Simulation summary

Q: What does SevenNet-0 (machine-learned potential) give for orthorhombic NbV<sub>2</sub>Ge<sub>6</sub> (C222, orthorhombic)?
A: The cell volume per atom is 15.6 A^3/atom.